Computed values

Au$_2$In$_2$Sb in P$\bar{3}$m1, no. 164, [11$\bar{2}$0] axis strained uniaxially by -4.5% / HSE06 / density of electronic states g(E) within roughly 0.2 eV on either side of the Fermi level: 0.344 states/eV per atom
Al$_7$P$_3$As$_2$Sb$_2$ in R3m, no. 160 / PBEsol (remark: doubtful: the gap is so narrow that the bands may be crossed or inverted) / calculated direct band gap: 0.533 eV
GaBrI$_2$ in Cm, no. 8 / BEEF-vdW (remark: doubtful) / directionally averaged hole effective mass (harmonic mean): 1.240 m_0
ScZrGa4 in F-43m / HSE06 / calculated band gap E$_g$: 0.00 eV
Ag4Mg2InGa in P4/mmm / r2SCAN+SOC / atomic volume: 17.8 Å^3/atom
MgIn$_3$O in Pm$\bar{3}$m, no. 221 / HSE06 / density of electronic states g(E) within roughly 0.2 eV on either side of the Fermi level: 0.316 states/eV per atom / single-crystal elastic constant C11: 48.79 GPa / single-crystal elastic constant C12: 49.20 GPa / single-crystal elastic constant C44: -8.54 GPa
Ba2RuCdO6 in C2/m / PBEsol / density of electronic states g(E) within roughly 0.4 eV on either side of the Fermi level: 0.406 states/eV per atom / spin polarisation near the Fermi level: 72.13 % / highest Γ-point phonon frequency of the simulation cell: 727.8 cm-1 / largest on-site spin moment: 1.055 μB
MgZn5 in P-6m2 / PBEsol / ρ$_{0λ}$ along c: 10.57 10⁻¹⁶ Ω m²
Ti$_2$GeSi in Amm2, no. 38 / SCAN / atomic volume: 17.2 Å^3/atom
SSe$_2$ in P4$_1$2$_1$2, no. 92 / AM05 (remark: doubtful: it includes the strain energy of another functional's geometry) / formation energy per atom: 0.25 eV/atom
B$_2$NP in P$\bar{4}$m2, no. 115, (001) plane strained biaxially by -2% / PBEsol / energy difference ΔE with respect to the unstrained lattice: 11.43 meV/atom / ⟨σ$_∥$⟩ (tension positive): -10.75 GPa
Rb$_4$Li$_2$BiSb in Amm2, no. 38, [001] axis strained uniaxially by -1.5% / PBEsol (remark: without LO-TO splitting) / maximum zone-center phonon frequency (no LO-TO splitting): 429 cm-1